First-principles data

1. orthorhombic PdAu₂Ag₅ [Pbam], Ni_Ag (site 1 of 3), 5% Ni-doped: r²SCAN lattice parameter along the a axis 5.753 Å, unit-cell parameter b 11.47 Å, lattice parameter c 4.066 Å, mean dopant–neighbour distance over the 12 closest atoms 2.824 Å, ΔV_atom/V_atom -1.238 %
2. BeO [P42/mnm]: r²SCAN lattice parameter along the a axis 4.612 Å, lattice parameter c 2.686 Å [expt.: a = 4.75, c = 2.74 Å (β)]